First-principles data

first transition state in the aqueous cleavage of the B-N bond of B(NH2)2-NHB(NH2)2 (a cluster model of boron nitride) by OH⁻, 3 further explicit waters, etchant at 1 mol/L, associative path; at this point: B-O forms
functional: B3LYP-D4/C-PCM
interatomic distance r(B-N) for the bond to the departing group: 1.461 Å
magnitude of the unstable-mode frequency: 257 cm-1
B-O distance (forming bond): 2.190 Å
angle of the bond being formed to the leaving-group bond: 101 deg

second transition state in the aqueous cleavage of the B-N bond of B(NH2)2-NHB(NH2)2 (a cluster model of boron nitride) by HF with H3O⁺, 3 further explicit waters, etchant at 1 mol/L, its parts already together, associative path; at this point: H transfer
functional: B3LYP-D4/C-PCM
interatomic distance r(B-N) for the bond to the departing group: 1.501 Å
magnitude of the unstable-mode frequency: 926 cm-1

the third intermediate in the aqueous cleavage of the B-N bond of B(NH2)2-NHB(NH2)2 (a cluster model of boron nitride) by water (helped by H3PO4), 3 further explicit waters, etchant at 1 mol/L, associative path; at this point: adduct
functional: B3LYP-D4/C-PCM
interatomic distance r(B-N) for the bond to the departing group: 1.591 Å
length of the new B-O bond: 1.423 Å
angle between the newly bound group and the leaving group at the reaction center: 113 deg